First-principles data

| formula | space group | case | method | E_CBM − E_CBM(InP) at the HSE06 level [eV] | HSE06 VBO for holes coming from InP [eV] | barrier height min(Φ_e, Φ_h) from InP at the HSE06 level [eV] |
|---|---|---|---|---|---|---|
| AcH3 | Fm-3m, #225 | (111)-oriented surface, against: InP | band alignment (HSE06, as a correction to r2SCAN+rVV10) | 2.14 | -2.31 | -2.31 |